DFT results

compound	case	functional	remark	result
In-Ga-Zn oxide (amorphous, 5:1:3 metal atomic ratio)	Zn atom (bonded to 4 O; 3.58 Å from the defect) at an O vacancy (charge 0; the missing O was bonded to 2 In, 1 Ga and 1 Zn; nearest metals Ga at 1.8 Å, In at 2.1 Å, In at 2.1 Å, Zn at 2.5 Å and Ga at 3.5 Å)	HSE06 on r2SCAN geometries	such values missed their lab check; a learned potential made the glass	quadrupole coupling C_Q of ⁶⁷Zn -26.1 MHz
antipolar orthorhombic (Pbca) HfO2 with Al on 18.8% of the cation sites and compensating vacancies on 4.69% of the O sites	stress-free, one quasi-random Hf26Al6O61 cell	r2SCAN+rVV10	-	volume per cation site 32.12 Å³